When the gas-phase dissociative ionization e⁻ + Mn(O2CH)2 → Mn(O2CH) + O2CH⁺ (rearranged) + 2 e⁻ is calculated with PBE0-D3(BJ)//ωB97X-D3(BJ) (remark: not checked against measurements), the thermodynamic threshold (T = 0 K) is 12.35 eV.